DFT results

We ran HSE06 on MoCoNi2Si5 in #119 and found that its N(E) within ~0.2 eV of E_F is 0.270 states/eV per atom.
We ran PBEsol on Ir3Ga2Al in #123 and found that its N(E) within ~0.2 eV of E_F is 0.373 states/eV per atom, its G_Hill is 72.80 GPa, its Young's modulus (Voigt–Reuss–Hill average) is 198.7 GPa, its elastic stiffness constant C11 is 327.7 GPa, its elastic stiffness constant C12 is 189.5 GPa and its elastic stiffness constant C13 is 216.8 GPa.
When MgPt2Al in #139 is calculated with HSE03+SOC, the N(E) within ~0.2 eV of E_F is 0.202 states/eV per atom and the ⟨v_F⟩ is 11.08 10⁵ m/s.
When Ti5Fe4Ga in P4/mmm is calculated with r2SCAN, the N(E) within ~0.2 eV of E_F is 0.452 states/eV per atom.
When TiSiNbGe3(100) in #5 (4.3 Å slab) is calculated with PBEsol, the N(E) within ~0.2 eV of E_F is 0.418 states/eV per atom.
When the (001) surface of Ni3P in Cmcm (16.4 Å film) is calculated with OFR2, the N(E) within ~0.2 eV of E_F is 0.565 states/eV per atom.
When Mg3Y3Au2Cu in #189 is calculated with HSE06, the N(E) within ~0.2 eV of E_F is 0.627 states/eV per atom.
We ran LDA on Ag2Cu5 in #139 and found that its N(E) within ~0.2 eV of E_F is 0.289 states/eV per atom.
When epsilon-Fe2N-type W2C(11-20) (10.4 Å slab) is calculated with BEEF-vdW, the N(E) within ~0.2 eV of E_F is 0.629 states/eV per atom.
We ran HSEsol on In3Se2 in #43 and found that its N(E) within ~0.2 eV of E_F is 0.150 states/eV per atom.
We ran r2SCAN on the (001) surface of Ba2CuO4 in I4/mmm (12.8 Å film) and found that its N(E) within ~0.2 eV of E_F is 0.548 states/eV per atom.
We ran r2SCAN on Mn2Ge(10-10) in #194 (14.2 Å slab) and found that its N(E) within ~0.2 eV of E_F is 0.535 states/eV per atom, its DOS spin polarization near E_F is -2.42 % and its largest local spin magnetic moment μ_spin is 3.840 Bohr magnetons.
When NiCu2Sn4(0001) in #166 (8.8 Å slab) is calculated with HSE06, the N(E) within ~0.2 eV of E_F is 0.457 states/eV per atom.
We ran MGGAC on a (110) film of Ti3Fe2Pd (about 8 Å thick (on the ordered crystal's own axes)) and found that its N(E) within ~0.2 eV of E_F is 0.744 states/eV per atom.
When the (010) surface of TaSi2C3 in Cmc21 (8.5 Å film) is calculated with r2SCAN, the N(E) within ~0.2 eV of E_F is 0.409 states/eV per atom.
We ran r2SCAN on a (110) film of Mg2Sc3Ni2 (about 11 Å thick (on the ordered crystal's own axes), with In for the outermost Mg) and found that its N(E) within ~0.2 eV of E_F is 0.796 states/eV per atom, its DOS spin polarization near E_F is 5.44 % and its largest local spin magnetic moment μ_spin is 0.447 Bohr magnetons.